Computed values

BaRh2P2 [I4/mmm] was studied in r²SCAN, where its Drude plasma energy equals 4.3 eV, its rms Fermi velocity √⟨v_F²⟩ equals 0.47 ×10⁶ m/s, its Allen–Dynes logarithmically averaged phonon energy equals 17 meV, its Allen–Dynes root-mean-square phonon frequency ω2 equals 24 meV, its product λ⟨ω²⟩ of electron-phonon coupling strength and mean-square phonon energy equals 300 meV² and its energy below which phonons contribute 50% of the EPC constant λ equals 18 meV.
La2Zn6Ge3 [#189] was studied in r²SCAN, where its % change in a per 1% change in cell volume equals 0.32 and its percent change in lattice parameter c per 1% change in volume equals 0.36.
Sr7Y6SF30 [R-3] was studied in r²SCAN, where its per-axis rms displacement of Sr atoms from equilibrium at 298 K equals 0.106 Å, its per-axis rms displacement of Y atoms from equilibrium at 298 K equals 0.070 Å, its per-axis rms displacement of S atoms from equilibrium at 298 K equals 0.088 Å and its per-axis rms displacement of F atoms from equilibrium at 298 K equals 0.109 Å.
Within r²SCAN+SOC, hole-type charge carriers in Ba2SnOF6 [#9] (remark: The holes are so heavy that they may hop rather than move in bands, which the calculation assumes) is found to have a 300 K Seebeck coefficient when doped to 1e+18 carriers per cubic centimeter of 720 μV/K, a 300 K Seebeck coefficient when doped to 1e+19 carriers per cubic centimeter of 521 μV/K, a 300 K Seebeck coefficient when doped to 1e+20 carriers per cubic centimeter of 324 μV/K and a 300 K Seebeck coefficient when doped to 1e+21 carriers per cubic centimeter of 133 μV/K.
lanthanum oxyhydride [#129] (600 K) was studied in r²SCAN, where its phonon thermal conductivity (κph) equals 5.4 W/(m K), its isotopically pure lattice thermal conductivity equals 5.4 W/(m K), its lattice thermal conductivity at a grain size of 100 nm equals 3.5 W/(m K), its lattice heat diffusivity equals 2.3 mm²/s, its constant-volume volumetric heat capacity ρc_v equals 2.35 MJ/(m³ K) and its specific-heat-weighted anharmonic phonon linewidth in percent of frequency equals 5.1.
The In 3d5/2 XPS peak of In2WO4 [#164] was studied in r²SCAN+U, where its VBM-referenced binding energy (BE) equals 444.20 eV.
Within r²SCAN, Mn3As [#63] is found to have a total magnetic moment per atom of 0.00 Bohr magnetons per atom.
Negative charge carriers (e⁻) in MoCoB [#62] was studied in r²SCAN+SOC (remark: The undoped crystal's own electrons and holes change the coefficient by 10 μV/K or more up to 10²¹ per cm³ at 300 K, up to 10²¹ at 600 K and up to 10²¹ at 900 K, and the second set's often at heavier doping and lower temperature too. Those values, of which some even have their sign reversed, hang on the overlap, and on giving electrons and holes the same relaxation time. r2SCAN can close a real gap. HSE06 gives these bands no gap), where its peak τ-scaled power factor σS²/τ at 300 K equals 0.41 ×10¹⁰ W/(m K² s), its peak τ-scaled power factor σS²/τ at 600 K equals 0.49 ×10¹⁰ W/(m K² s) and its peak τ-scaled power factor σS²/τ at 900 K equals 0.51 ×10¹⁰ W/(m K² s).
BaAlGeF [#129] was studied in r²SCAN, where its phonon free energy at 50 K equals 33 meV atom⁻¹, its phonon free energy at 100 K equals 29 meV atom⁻¹, its phonon free energy at 200 K equals 11 meV atom⁻¹, its phonon free energy at 298 K equals -18 meV atom⁻¹, its phonon free energy at 600 K equals -150 meV atom⁻¹ and its phonon free energy at 1000 K equals -383 meV atom⁻¹.
Within r²SCAN+rVV10 and PBEsol+U, CrPSe3S [C2/m] is found to have an ion-clamped dielectric constant of 10.2, an ionic dielectric constant of 1.64, a RI of 3.19, a linear birefringence of 1.018, a reflectivity below the band gap of 0.273 and an electronic polarizability αe of 24.8 Å³ per formula unit.
Within r²SCAN, Bi7O5F11 [#5] is found to have a position of the strongest infrared absorption band of 161 cm^-1, an IIR of the strongest band of 1243 km/mol, a sum of IR intensities of 13458 km/mol and a highest LO frequency of the IR-active modes of 617 cm^-1.
LiCrSnS4 [#74] (600 K) was studied in r²SCAN, where its phonon thermal conductivity (κph) equals 4.7 W/(m K), its isotopically pure lattice thermal conductivity equals 4.8 W/(m K), its lattice thermal conductivity at a grain size of 100 nm equals 3.0 W/(m K), its lattice heat diffusivity equals 2.3 mm²/s, its constant-volume volumetric heat capacity ρc_v equals 2.03 MJ/(m³ K) and its specific-heat-weighted anharmonic phonon linewidth in percent of frequency equals 2.2.